Computed values

compound	space group	functional	zero-frequency electronic refractive index	high-frequency dielectric constant ε∞	real part of the complex refractive index at 589 nm	optical anisotropy Δn in the long-wavelength limit	birefringence (λ = 589 nm)	lowest photon energy with direct absorption coefficient α_dir ≥ 1 μm⁻¹ [eV]
Mn3O14P4	P1, no. 1	r2SCAN+U shifted to the HSE06 gap	1.85	3.41	1.78	0.448	0.711	1.47